We ran HSE06 hybrid DFT on Li4MgSiTe4I2 [C222] and found that its calculated E_g^dir is 2.25 eV and its calculated E_gap with SO coupling is 2.16 eV. When the (011) surface of Mn4ScN5 [Immm] is calculated with GGA-PBEsol, the surface formation energy is 1.08 J/m^2. When SrPt3O6 [Cmmm] is calculated with HSE06 hybrid DFT, the calculated E_g^dir is 0.95 eV. We ran r2SCAN meta-GGA on Rb3Bi2(PO4)3 [Ia-3d] and found that its magnetization M is 0.00 μB per atom. We ran r2SCAN+rVV10 on La3Bi5O8I8 [Cmm2] and found that its B_0 is 35 GPa. We ran GGA-PBEsol on YTiGe [P4/nmm] and found that its magnetization M is 0.00 μB per atom. We ran r2SCAN+rVV10 on GdAg8Hg15ZnB7Se32 [P-4] (remark: the magnetic order is undecided) and found that its magnetization M is 0.11 μB per atom. When the (102) surface of TaIr7 [P4/mmm] is calculated with r2SCAN meta-GGA, the surface formation energy is 3.45 J/m^2.